First-principles data

According to PBE, ScInSi2O7 [C2] (+3% uniaxial strain along [010]) has a volume of 12 Å^3/atom.
At the PBE level, CoNi2PtSi8 [P4mm] shows a volume of 14 Å^3/atom.
At the PBEsol level, Fe2Ni [P-3m1] (+1.5% biaxial strain in the (10-10) plane) shows a lattice parameter c of 2.454 Å, a D_calc of 8.464 g/cm^3, a mean nearest-neighbour (NN) spacing of 2.407 Å, a shortest Ni–X distance (X in the first shell) of 2.428 Å, a longest Ni–neighbour distance in the first coordination sphere of 2.454 Å and an out-of-plane strain ε⊥ for the (10-10) orientation of -1.255 %.
According to PBE+D3(BJ), Cd2HgMgTe4 [Cm] (under uniaxial strain of +2.4% in the [001] direction) has an effective mass of electrons of 0.07 m₀.
At the LDA level, AlGaIn2O6 [P-6m2] (remark: doubtful: it includes the strain energy of another functional's geometry) shows a formation energy per atom of -2.5 eV/atom.
At the PBE level, B2MnTa [Amm2] (keeping the VMnB2 lattice) shows a near-Fermi-level density of states (DOS, window half-width ≈ 0.2 eV) of 0.491 states/eV per atom, an average Fermi velocity of 3.768 10⁵ m/s, a near-EF spin polarization of 24.63 % and a highest spin magnetic moment among all atomic sites of 1.333 μ_B.
At the HSE06@PBE level, MgTe3Zn2 [P3m1] (-0.8% equibiaxial strain in (11-20)) shows a calculated Eg (direct) of 2.119 eV.
According to vdW-DF, CdHgZn2S4 [Cm] (at 3 GPa) has a calculated band gap Eg of 1.0 eV.
According to LDA, RhAuBi4 [I422] has a near-Fermi-level density of states (DOS, window half-width ≈ 0.2 eV) of 0.533 states/eV per atom.
At the PBE+D3(BJ) level, Mg6O4SSe [P-3m1] shows a volume of 13 Å^3/atom.
At the PET-MAD-S 1.6 (machine-learned potential) level, HfZr2V2N5 [R-3m] (+3% biaxial strain in the (11-20) plane) shows a volume of 11 Å^3/atom.
At the PBEsol level, IrO3Ti [R-3] shows a calculated band gap Eg of 0.0 eV.
At the PET-OMAD-S (machine-learned potential) level, ordered TiSe0.5S0.5 [Imm2] (-1.5% equibiaxial strain in (100)) shows a volume of 15 Å^3/atom.
At the PBEsol level, AlGaO6Sc2 [R3] shows a formation energy per atom of -3.1 eV/atom.
At the PET-OMat-S+D3(BJ) (machine-learned potential) level, I2O6S [C2/c] (+0.75% shear deformation between [010] and [100]) shows a strain energy per atom of 0.120 meV per atom and a σ_shear of 0.297 GPa.
According to PBEsol, a sheet of Nb2PdS6 (+2% in-plane biaxial strain) has a work function φ of 5.7 eV.
At the LDA level, a sheet of HfSe2Te2Ti (remark: doubtful) shows a near-Fermi-level density of states (DOS, window half-width ≈ 0.2 eV) of 0.298 states/eV per atom.
At the PBE+D3(BJ) level, MoSSe3W [P3m1] shows a volume of 19 Å^3/atom.
At the PBE+D3(BJ) level, GaInSSe [R3m] shows an a-axis length of 3.800 Å, a lattice parameter c of 24.06 Å, a D_calc of 4.894 g/cm^3 and a mean nearest-neighbour (NN) spacing of 2.510 Å.
According to PBE+D3(BJ), Fe2O8Sb2Sr2Zn [I4/mmm] has a magnetic moment per atom of 0.4 μB per atom.
According to PBEsol, titanium orthosilicate [F-43m] has a modulus of rigidity (Hill average) of 25.66 GPa, a Young's modulus (Voigt–Reuss–Hill average) of 71.70 GPa, a second-order elastic constant C11 of 138.6 GPa, a second-order elastic constant C12 of 104.6 GPa, a second-order elastic constant C44 of 33.87 GPa and a Poisson's ratio from the Hill-averaged bulk and shear moduli of 0.397.
At the r²SCAN level, Al2N5Sc2Y [R3m] shows a directionally averaged hole effective mass (harmonic mean) of 0.425 m₀.
At the SevenNet-0 (machine-learned potential) level, Hf3O8Sn [P3m1] (-0.8% equibiaxial strain in (0001)) shows a strain energy per atom of 0.945 meV per atom and an average in-plane stress (tensile positive) of -0.625 GPa.
At the PBE+D3 level, FMgPZn [P-6m2] shows a volume of 18 Å^3/atom.